Relaxed structures from a DFT study of Ni on Al's site at the threading mixed (a+c) dislocation in AlN (P63mc)

They can include metastable forms and reference structures, such as a clean host or a free molecule. Learned potentials proposed many of the starting structures, and made any amorphous part.

The defect in the dipole's cell (Al335N336Ni, net moment 1 μB), relaxed in r2SCAN:
672
Lattice="18.421 -18.8895 1.8583 18.7425 18.8895 -2.6399 0 0 9.9566" pbc="T T T"
N 13.565 11.784 -1.677
N 16.714 11.739 -1.456
N 22.892 11.658 -1.547
Al 27.486 7.239 -1.414
N 19.832 11.698 -1.421
Al 25.937 9.857 -1.273
N 21.555 14.377 -1.277
N 15.335 14.495 -1.319
N 18.472 14.419 -1.234
Al 26.067 4.583 -1.053
Al 24.434 7.211 -1.085
Al 13.507 9.936 -1.134
Al 15.115 7.2 -0.992
Al 22.874 9.874 -1.002
Al 24.459 12.523 -1.021
N 20.383 17.097 -0.967
Al 18.262 7.212 -0.882
Al 21.368 7.202 -0.912
Al 16.66 9.917 -0.93
Al 19.788 9.895 -0.888
Al 15.154 12.651 -0.903
N 17.299 17.152 -0.948
Al 27.891 2.035 -0.782
Al 16.837 4.513 -0.796
Al 19.96 4.517 -0.772
Al 23.037 4.52 -0.848
Al 18.304 12.599 -0.783
Al 21.405 12.571 -0.82
Al 31.401 1.258 -0.675
Al 24.847 1.852 -0.686
Al 34.487 0.986 -0.636
Al 18.683 1.817 -0.582
Al 21.771 1.818 -0.61
Al 16.965 15.331 -0.574
Al 20.068 15.283 -0.567
Al 29.579 -0.478 -0.54
Al 26.658 -0.797 -0.412
N 31.874 4.68 -0.307
Al 18.898 18.009 -0.264
Al 9.438 0.452 -0.07
Al 33.413 3.707 -0.094
Al 28.65 -3.413 -0.015
N 7.096 4.416 -0.012
N 30.516 -4.22 0.062
Al 6.548 0.777 0.057
Al 3.49 0.866 0.066
Al 27.197 -6.237 0.171
Al 13.18 -3.683 0.233
N 28.98 4.647 0.321
N 8.839 7.104 0.307
Al 5.43 3.537 0.391
N 10.376 4.272 0.485
N 27.438 7.254 0.465
N 10.413 9.923 0.466
Al 30.39 -6.151 0.563
N 8.716 -4.667 0.631
Al 8.62 3.434 0.605
N 25.896 9.883 0.611
Al 11.768 -6.373 0.706
Al 30.551 3.882 0.725
Al 7.198 6.21 0.703
N 11.968 7.119 0.662
N 7.171 -7.275 0.789
N 26.053 4.562 0.827
N 24.413 7.213 0.801
N 13.525 9.945 0.782
N 32.645 -1.573 0.932
Al 29.017 6.405 0.881
N 15.129 7.192 0.921
N 22.849 9.89 0.89
N 24.41 12.561 0.866
Al 10.257 -9.02 0.973
Al 10.271 -3.878 0.997
N 13.68 4.411 0.968
N 23.045 4.508 1.044
Al 10.365 6.126 1.049
N 18.27 7.208 1.022
N 21.365 7.201 0.983
Al 27.471 9.009 1.036
N 16.666 9.924 0.977
N 19.779 9.905 1.011
N 15.158 12.668 1.004
Al 32.268 -3.4 1.12
N 27.941 1.957 1.102
N 16.857 4.494 1.111
N 19.976 4.505 1.129
N 18.286 12.62 1.119
N 21.371 12.597 1.077
Al 8.743 -6.416 1.2
N 5.817 -4.575 1.166
N 31.427 1.39 1.223
N 24.874 1.824 1.213
Al 11.94 8.974 1.209
N 29.565 -0.522 1.332
N 34.497 1.033 1.272
N 12.502 1.611 1.331
N 15.608 1.761 1.314
N 18.705 1.799 1.321
N 21.794 1.801 1.291
Al 25.982 6.348 1.302
N 20.013 15.318 1.333
N 16.91 15.354 1.331
Al 27.622 3.747 1.381
Al 13.558 6.258 1.425
Al 24.408 8.986 1.368
Al 13.523 11.778 1.388
N 7.79 -1.969 1.499
N 20.529 -0.909 1.525
N 23.612 -0.902 1.501
N 26.674 -0.838 1.481
Al 12.162 3.439 1.544
Al 22.929 6.306 1.54
Al 15.079 9.02 1.473
Al 22.909 11.653 1.542
N 4.72 -1.837 1.607
N 11.319 -1.332 1.633
N 14.354 -0.997 1.634
N 17.442 -0.92 1.566
Al 34.264 -0.797 1.629
Al 24.616 3.632 1.632
Al 16.717 6.312 1.602
Al 19.841 6.31 1.635
Al 18.223 9.011 1.59
Al 21.332 8.989 1.555
Al 16.695 11.723 1.615
N 18.847 18.048 1.634
N 22.322 -14.388 1.714
N 19.205 -14.34 1.728
Al 7.38 -3.751 1.727
N 19.248 -3.615 1.75
N 22.35 -3.619 1.723
Al 15.324 3.581 1.719
Al 21.552 3.609 1.747
Al 19.828 11.686 1.658
Al 15.265 14.453 1.729
N 25.488 -3.593 1.772
Al 31.32 -0.505 1.757
N 9.412 0.484 1.792
Al 18.453 3.612 1.774
N 33.389 3.786 1.777
Al 18.442 14.39 1.842
Al 21.538 14.355 1.807
N 16.153 -14.27 1.884
N 20.933 -11.686 1.873
N 24.082 -11.735 1.932
N 22.552 -9.019 1.933
N 20.943 -6.318 1.871
N 24.071 -6.322 1.905
N 16.177 -3.635 1.862
N 28.713 -3.488 1.923
N 6.556 0.816 1.947
Al 23.378 0.916 1.926
Al 26.479 0.996 1.86
Al 29.58 1.388 1.902
Al 18.834 -17.981 1.952
N 17.837 -11.644 1.971
N 19.433 -8.992 1.957
N 17.846 -6.309 1.959
Al 4.389 -3.646 1.983
Al 14.129 0.833 2.01
N 3.508 0.894 1.965
Al 17.2 0.896 1.989
Al 20.287 0.904 1.968
Al 33.037 2.006 2.033
N 16.345 -8.979 2.129
N 25.698 -9.025 2.055
N 27.225 -6.267 2.077
N 13.154 -3.759 2.1
Al 28.307 -1.627 2.148
Al 17.277 17.116 2.126
Al 20.356 17.07 2.108
Al 20.73 -15.298 2.216
N 14.77 -11.607 2.244
N 14.781 -6.341 2.183
Al 19.022 -1.803 2.204
Al 22.108 -1.801 2.172
Al 25.202 -1.764 2.173
Al 11.172 0.522 2.178
Al 17.662 -15.259 2.296
Al 15.95 -1.825 2.281
Al 9.485 -1.488 2.334
Al 6.338 -1.02 2.281
Al 3.236 -0.926 2.34
N 5.452 3.572 2.298
Al 22.475 -12.617 2.426
N 13.269 -8.973 2.446
Al 20.82 -4.507 2.37
Al 23.942 -4.497 2.383
Al 12.9 -1.969 2.395
Al 19.375 -12.581 2.451
Al 20.986 -9.902 2.51
Al 19.409 -7.199 2.521
Al 22.511 -7.21 2.489
N 30.418 -6.13 2.482
Al 17.744 -4.506 2.45
Al 27.128 -4.419 2.496
N 8.634 3.437 2.495
N 30.416 3.715 2.494
Al 16.32 -12.535 2.64
Al 17.903 -9.878 2.617
Al 24.108 -9.928 2.555
Al 25.653 -7.192 2.592
N 11.717 -6.343 2.585
N 7.226 6.227 2.613
N 11.728 -11.596 2.663
Al 16.348 -7.202 2.69
Al 14.721 -4.552 2.652
Al 8.19 1.593 2.651
Al 5.107 1.742 2.659
Al 2.024 1.8 2.664
Al 27.25 -9.942 2.754
N 10.145 -3.661 2.768
Al 31.96 4.611 2.806
N 28.958 6.367 2.761
Al 14.842 -9.854 2.877
N 10.206 -8.995 2.854
Al 28.802 -7.115 2.865
N 27.424 8.984 2.92
Al 13.298 -12.481 3.035
Al 13.298 -7.208 3.008
N 32.187 -3.433 2.998
N 10.42 6.127 2.971
N 8.688 -6.362 3.079
Al 11.704 -4.554 3.101
Al 30.474 -4.308 3.102
Al 7.099 4.376 3.051
N 11.974 8.964 3.125
N 27.524 3.674 3.246
N 25.929 6.316 3.189
Al 11.79 -9.853 3.262
N 13.585 6.244 3.336
N 24.37 8.97 3.257
N 13.539 11.794 3.304
Al 10.263 -7.248 3.448
N 12.143 3.449 3.437
Al 29.089 4.623 3.438
N 22.889 6.282 3.435
Al 8.809 7.092 3.368
N 15.096 9.02 3.382
N 22.891 11.659 3.431
N 34.216 -0.771 3.522
N 24.552 3.593 3.523
N 16.712 6.3 3.507
N 19.816 6.294 3.535
N 18.22 9.013 3.493
N 21.312 8.984 3.451
Al 10.381 9.918 3.529
N 16.703 11.746 3.523
N 7.28 -3.666 3.593
N 31.298 -0.537 3.63
N 15.301 3.561 3.626
N 21.504 3.579 3.646
Al 10.422 4.298 3.57
Al 27.486 7.239 3.564
N 19.827 11.7 3.558
Al 8.834 -4.625 3.748
N 18.419 3.587 3.678
Al 11.949 7.128 3.722
Al 25.936 9.857 3.705
N 18.454 14.421 3.745
N 21.549 14.378 3.702
N 15.264 14.511 3.653
N 23.327 0.878 3.827
N 26.428 0.953 3.761
N 29.534 1.32 3.789
Al 13.499 9.943 3.845
N 18.849 -17.95 3.854
Al 7.218 -7.257 3.886
N 4.32 -3.6 3.875
N 14.102 0.798 3.906
N 17.163 0.863 3.888
N 20.241 0.871 3.869
N 33.021 2.048 3.913
Al 26.067 4.582 3.925
Al 24.433 7.211 3.893
N 28.251 -1.694 4.039
Al 32.626 -1.672 4.001
Al 13.657 4.453 4.029
Al 15.113 7.203 3.986
Al 16.655 9.921 4.047
Al 22.873 9.874 3.977
Al 24.458 12.523 3.957
N 20.377 17.098 4.01
N 17.288 17.151 4.028
N 20.747 -15.271 4.119
N 18.978 -1.837 4.103
N 22.065 -1.835 4.073
N 25.16 -1.803 4.072
N 11.153 0.553 4.054
Al 23.036 4.52 4.13
Al 18.261 7.214 4.096
Al 21.367 7.203 4.066
Al 19.786 9.896 4.09
Al 15.134 12.658 4.069
N 17.667 -15.227 4.192
N 15.907 -1.864 4.177
N 9.426 -1.382 4.236
N 6.279 -0.966 4.184
N 3.179 -0.881 4.24
Al 27.89 2.03 4.195
Al 16.836 4.514 4.181
Al 19.959 4.517 4.206
Al 18.297 12.601 4.196
Al 21.403 12.571 4.159
N 19.373 -12.562 4.348
N 22.487 -12.595 4.328
Al 5.83 -4.598 4.263
N 17.699 -4.535 4.344
N 20.785 -4.531 4.269
N 23.913 -4.523 4.287
N 12.88 -2.024 4.274
Al 34.481 0.98 4.341
Al 31.399 1.242 4.308
Al 24.846 1.851 4.291
N 20.98 -9.895 4.41
N 19.382 -7.209 4.418
N 22.499 -7.22 4.392
N 27.099 -4.455 4.399
Al 29.566 -0.497 4.44
Al 12.503 1.675 4.401
Al 15.592 1.791 4.389
Al 18.683 1.817 4.397
Al 21.77 1.818 4.368
Al 16.936 15.333 4.395
Al 20.06 15.284 4.409
N 16.303 -12.512 4.526
N 17.881 -9.871 4.509
N 24.119 -9.924 4.463
N 25.659 -7.207 4.505
N 14.658 -4.587 4.536
N 8.138 1.655 4.543
Al 17.367 -17.038 4.579
N 16.304 -7.215 4.579
Al 7.737 -2.044 4.598
Al 17.425 -0.896 4.643
Al 20.506 -0.892 4.602
Al 23.587 -0.881 4.582
Al 26.654 -0.802 4.562
N 1.978 1.842 4.563
N 5.064 1.788 4.559
N 27.278 -9.952 4.67
Al 4.689 -1.869 4.685
Al 11.29 -1.213 4.728
Al 14.34 -0.954 4.71
N 31.874 4.68 4.671
Al 18.891 18.008 4.714
Al 19.244 -14.372 4.811
Al 22.344 -14.417 4.787
N 14.803 -9.86 4.763
N 28.835 -7.131 4.783
Al 19.233 -3.598 4.828
Al 22.324 -3.602 4.796
Al 25.449 -3.57 4.841
N 13.253 -12.498 4.913
N 13.241 -7.235 4.892
Al 20.934 -6.305 4.949
Al 16.175 -3.609 4.947
Al 9.438 0.452 4.908
Al 33.412 3.704 4.883
Al 16.212 -14.309 4.978
Al 20.948 -11.699 4.951
Al 24.076 -11.747 5.001
Al 19.444 -8.989 5.038
Al 22.546 -9.016 5.007
Al 17.851 -6.296 5.042
Al 24.049 -6.305 4.978
N 11.62 -4.634 4.97
N 30.375 -4.281 4.988
Al 6.547 0.776 5.035
Al 3.489 0.866 5.045
N 7.095 4.415 4.966
Al 17.872 -11.658 5.058
N 11.742 -9.875 5.144
Al 25.677 -9.024 5.123
Al 27.188 -6.238 5.149
Al 28.596 -3.447 5.056
Al 16.373 -8.977 5.218
Al 13.18 -3.683 5.212
Al 14.826 -11.628 5.338
N 10.205 -7.278 5.327
Al 14.802 -6.321 5.277
N 28.979 4.65 5.299
N 8.838 7.102 5.286
Al 5.429 3.537 5.369
N 27.438 7.255 5.444
N 10.407 9.918 5.446
Al 13.313 -8.984 5.54
N 10.376 4.271 5.463
Al 30.346 -6.119 5.562
N 8.715 -4.667 5.609
Al 8.62 3.434 5.583
N 11.968 7.118 5.641
N 25.896 9.884 5.59
Al 11.768 -6.373 5.685
Al 30.55 3.884 5.701
Al 7.197 6.209 5.682
Al 11.788 -11.623 5.762
N 7.17 -7.274 5.767
N 26.051 4.564 5.805
N 24.413 7.214 5.78
N 13.533 9.935 5.761
N 24.41 12.561 5.844
N 32.607 -1.619 5.922
N 13.68 4.411 5.946
Al 29.017 6.407 5.86
N 15.131 7.189 5.898
N 22.85 9.89 5.868
Al 10.256 -9.02 5.951
Al 10.271 -3.878 5.975
N 23.043 4.51 6.022
Al 10.365 6.126 6.027
N 18.271 7.207 6
N 21.365 7.202 5.961
Al 27.471 9.01 6.015
N 16.667 9.923 5.954
N 19.78 9.905 5.989
N 15.165 12.675 5.98
N 5.815 -4.575 6.144
Al 32.154 -3.439 6.131
N 27.936 1.963 6.078
N 16.857 4.493 6.089
N 19.975 4.505 6.107
N 18.288 12.62 6.099
N 21.372 12.597 6.055
Al 8.743 -6.416 6.178
N 34.488 1.026 6.246
N 31.423 1.38 6.203
N 24.866 1.831 6.19
Al 11.941 8.975 6.185
N 29.538 -0.52 6.312
N 12.501 1.61 6.309
N 15.608 1.761 6.293
N 18.704 1.799 6.299
N 21.79 1.802 6.269
Al 25.981 6.35 6.281
Al 24.408 8.987 6.347
N 20.019 15.319 6.31
N 16.925 15.359 6.3
Al 27.62 3.751 6.358
Al 13.558 6.257 6.403
Al 13.53 11.772 6.361
N 17.32 -16.998 6.477
N 7.789 -1.969 6.477
N 17.44 -0.92 6.544
N 20.523 -0.909 6.503
N 23.599 -0.899 6.48
N 26.642 -0.811 6.453
Al 12.162 3.439 6.523
Al 22.928 6.307 6.519
Al 15.082 9.015 6.45
Al 21.333 8.989 6.533
Al 22.909 11.653 6.52
N 4.717 -1.837 6.585
N 11.319 -1.332 6.611
N 14.353 -0.997 6.613
Al 34.246 -0.807 6.6
Al 24.614 3.637 6.61
Al 16.717 6.311 6.58
Al 19.841 6.31 6.613
Al 18.225 9.01 6.567
Al 16.699 11.721 6.591
Al 19.83 11.685 6.636
N 18.852 18.049 6.612
N 22.321 -14.389 6.692
N 19.204 -14.34 6.707
Al 7.378 -3.751 6.706
N 19.242 -3.616 6.728
N 22.332 -3.62 6.701
N 25.433 -3.596 6.745
Al 31.296 -0.515 6.735
Al 15.323 3.581 6.698
Al 21.55 3.61 6.725
Al 15.313 14.445 6.733
N 20.939 -6.319 6.85
N 16.175 -3.635 6.84
N 9.412 0.484 6.771
Al 26.468 1.008 6.837
Al 18.453 3.611 6.753
N 33.388 3.782 6.753
Al 18.452 14.391 6.817
Al 21.542 14.355 6.784
Al 18.832 -17.982 6.931
N 16.152 -14.271 6.863
N 20.932 -11.688 6.851
N 24.081 -11.736 6.911
N 17.836 -11.645 6.95
N 19.432 -8.993 6.935
N 22.55 -9.022 6.911
N 17.844 -6.309 6.937
N 24.062 -6.325 6.885
N 28.472 -3.403 6.871
N 6.556 0.816 6.925
N 3.506 0.894 6.943
Al 20.284 0.905 6.947
Al 23.374 0.918 6.903
Al 29.572 1.386 6.875
N 25.696 -9.027 7.034
Al 4.386 -3.646 6.961
Al 14.129 0.833 6.989
Al 17.199 0.896 6.967
Al 33.033 2.001 7.01
N 16.345 -8.98 7.107
N 27.212 -6.261 7.061
N 13.153 -3.759 7.079
Al 22.101 -1.802 7.15
Al 25.189 -1.764 7.144
Al 28.255 -1.615 7.132
Al 17.283 17.12 7.103
Al 20.359 17.071 7.086
Al 20.729 -15.298 7.195
N 14.77 -11.607 7.222
N 14.78 -6.342 7.161
Al 19.019 -1.804 7.182
Al 11.172 0.522 7.157
Al 17.661 -15.26 7.275
Al 20.811 -4.508 7.349
Al 15.949 -1.825 7.259
Al 9.484 -1.488 7.312
Al 6.337 -1.02 7.259
Al 3.233 -0.926 7.317
N 5.452 3.572 7.277
Al 19.374 -12.582 7.429
Al 22.475 -12.617 7.404
N 13.269 -8.973 7.424
Al 17.741 -4.507 7.429
Al 23.918 -4.499 7.362
Al 12.9 -1.969 7.373
Al 20.985 -9.903 7.489
Al 24.107 -9.929 7.533
Al 19.407 -7.2 7.5
Al 22.507 -7.213 7.467
N 30.421 -6.201 7.479
Al 27.077 -4.4 7.481
N 8.634 3.437 7.473
N 30.418 3.716 7.47
Al 16.319 -12.536 7.618
N 11.728 -11.596 7.642
Al 17.902 -9.879 7.595
Al 25.647 -7.193 7.568
N 11.717 -6.343 7.564
Al 14.72 -4.552 7.63
Al 8.189 1.593 7.63
Al 5.106 1.742 7.637
Al 2.022 1.8 7.642
N 7.226 6.228 7.592
Al 27.247 -9.944 7.732
Al 16.347 -7.203 7.669
N 10.145 -3.661 7.746
N 28.959 6.367 7.74
N 10.206 -8.995 7.832
Al 28.794 -7.116 7.847
Al 31.962 4.61 7.783
Al 14.842 -9.854 7.855
N 10.42 6.127 7.95
N 27.424 8.984 7.898
Al 13.298 -12.481 8.013
Al 13.298 -7.208 7.986
Al 7.099 4.377 8.029
N 8.688 -6.362 8.057
Al 11.704 -4.554 8.079
Ni 30.573 -4.344 8.133
N 32.238 -3.394 8.081
N 11.977 8.964 8.103
Al 11.79 -9.853 8.24
N 27.524 3.677 8.224
N 25.929 6.316 8.167
N 24.371 8.97 8.235
N 13.586 6.243 8.314
Al 8.81 7.093 8.346
Al 10.263 -7.248 8.426
N 12.143 3.45 8.415
Al 29.091 4.622 8.416
N 22.889 6.282 8.413
N 15.1 9.016 8.362
N 21.314 8.983 8.429
N 34.231 -0.759 8.492
N 24.552 3.594 8.503
Al 10.422 4.299 8.548
N 16.713 6.298 8.486
N 19.817 6.293 8.513
N 18.223 9.01 8.471
Al 10.385 9.918 8.507
N 7.28 -3.666 8.571
N 31.301 -0.517 8.603
N 15.302 3.561 8.604
N 21.504 3.579 8.625
Al 8.834 -4.625 8.726
N 26.43 0.957 8.743
N 18.42 3.586 8.657
Al 11.95 7.128 8.7
N 18.846 -17.952 8.832
N 20.242 0.871 8.848
N 23.329 0.879 8.806
N 29.535 1.333 8.767
Al 7.219 -7.257 8.864
N 4.322 -3.6 8.852
N 14.102 0.798 8.884
N 17.164 0.863 8.867
N 33.027 2.053 8.892
N 28.261 -1.67 9.043
Al 32.642 -1.624 8.995
N 11.153 0.553 9.032
Al 13.657 4.453 9.007
N 20.746 -15.272 9.097
N 18.98 -1.837 9.081
N 22.068 -1.835 9.052
N 25.168 -1.8 9.051
N 17.666 -15.23 9.17
Al 5.831 -4.598 9.241
N 20.787 -4.53 9.25
N 15.908 -1.864 9.156
N 9.427 -1.382 9.214
N 6.28 -0.966 9.162
N 3.181 -0.881 9.218
N 19.373 -12.562 9.326
N 22.487 -12.594 9.307
N 17.7 -4.535 9.323
N 23.922 -4.52 9.272
N 12.88 -2.024 9.252
N 20.98 -9.895 9.389
N 24.12 -9.923 9.441
N 19.383 -7.208 9.396
N 22.502 -7.219 9.372
N 27.124 -4.439 9.411
Al 12.503 1.675 9.379
Al 15.592 1.791 9.367
N 16.303 -12.513 9.504
N 17.881 -9.872 9.488
N 25.665 -7.203 9.483
N 14.659 -4.587 9.514
N 8.138 1.656 9.521
N 1.979 1.842 9.541
N 5.065 1.788 9.537
Al 17.361 -17.041 9.556
N 27.28 -9.95 9.65
N 16.304 -7.215 9.558
Al 7.738 -2.044 9.576
Al 17.426 -0.896 9.622
Al 20.508 -0.892 9.581
Al 23.591 -0.88 9.558
N 14.804 -9.86 9.741
Al 4.69 -1.869 9.663
Al 11.29 -1.213 9.706
Al 14.341 -0.954 9.689
Al 19.243 -14.373 9.789
Al 22.343 -14.417 9.766
N 28.848 -7.121 9.77
Al 19.234 -3.598 9.807
Al 22.328 -3.6 9.776
Al 25.459 -3.561 9.822
N 13.254 -12.498 9.891
Al 20.948 -11.699 9.929
N 13.241 -7.235 9.871
Al 20.936 -6.305 9.927
N 11.62 -4.634 9.948
Al 16.176 -3.609 9.926
Al 16.211 -14.31 9.955
Al 17.872 -11.659 10.036
Al 24.077 -11.746 9.979
Al 19.444 -8.989 10.017
Al 22.547 -9.016 9.985
Al 17.852 -6.296 10.021
Al 24.053 -6.305 9.957
N 11.743 -9.876 10.122
Al 25.679 -9.022 10.101
Al 16.373 -8.977 10.196
Al 14.826 -11.628 10.316
N 10.205 -7.278 10.305
Al 14.802 -6.321 10.255
Al 13.313 -8.984 10.519
Al 11.788 -11.623 10.74
N 17.324 -16.996 11.454
